Calculated properties

Q: What does DFT (r2SCAN) give for an O atom (bonded to 2 In and 2 Zn; 3.57 Å from the defect) at an O vacancy (charge 0; the missing O was bonded to 1 In, 1 Ga and 1 Zn; nearest metals Zn at 1.7 Å, In at 1.7 Å, Ga at 2.8 Å, In at 3.1 Å and Ga at 3.3 Å) in amorphous InGaZnO4 of low density (5.24 g/cm³) (remark: such values missed their lab check; a learned potential made the glass)?
A: The oxygen-17 quadrupolar coupling C_Q is 3.47 MHz and the ηQ is 0.84.